Calculated properties

amorphous InGaZnO4 of low density (4.75 g/cm³), mean spectrum of 8 random O atoms, defect-free, quenched sample 4, 1 eV broadening, energy scale calibrated to ZnO's measured peak; r2SCAN with half a core hole (remark: such values missed their lab check; a learned potential made the glass); photon energy at which the O K-edge absorption cross section first reaches 0.25 Mb: 531.65 eV; O K-edge absorption centroid position in the 528–548 eV window: 538.86 eV; O K-edge XANES peak energy (peak 1 of 2): 534.5 eV; O K-edge NEXAFS peak energy (2nd peak out of 2): 536.8 eV